| formula | symmetry | system | measured | functional | remark | result |
|---|---|---|---|---|---|---|
| ordered Zr0.5Ti0.5N | R-3m, #166 | (11-20) surface plane, 4.6 Å film | - | DFT (LDA) | - | average nearest-neighbor distance 2.088 Å; film thickness t from the outermost nuclear positions 2.997 Å; shortest nearest-neighbor distance 2.009 Å |
| Rb3CsCl3I | Pm-3m | Te substituting for I, 1 in 4 | - | DFT-PBE | - | theoretical largest energy gap near the Fermi level 3.414 eV; theoretical HOMO-LUMO energy gap ΔEHL 0.000 eV |
| Ta3B4 | Immm, #71 | v_B^0 defect (9-fold site), 35-atom cell, B-rich | - | DFT-r2SCAN | - | E_f 1.56 eV |
| cubic SrTiO3 | Pm-3m | neutral Sr vacancy, 40-atom cell, from the pure elements | - | WC | doubtful: it includes the strain energy of another functional's geometry | E_f 8.78 eV |
| ordered W0.5Mo0.5S2 | Pmmn, #59 | - | W0.5Mo0.5S2 (alloy, P63/mmc): smallest direct gap 1.86 eV (300 K, A exciton transition energy, exciton binding not added) | HSE06@PBE | - | theoretical direct gap Eg,dir 1.956 eV |
| Li5Mg | P-62m, #189 | (10-10) surface plane, 13.7 Å film | - | DFT-PBE | doubtful: it includes the strain energy of another functional's geometry | surface energy σ 0.53 J/m² |
| InAl2Sb3 | P3m1 | - | - | PBE+D3 | doubtful: it includes the strain energy of another functional's geometry | E_form -0.15 eV per atom |
| NiCu2Al | F-43m, #216 | (110) surface plane, 8.1 Å film | - | DFT-PBEsol | - | average nearest-neighbor distance 2.432 Å; film thickness t from the outermost nuclear positions 6.294 Å; shortest nearest-neighbor distance 2.398 Å |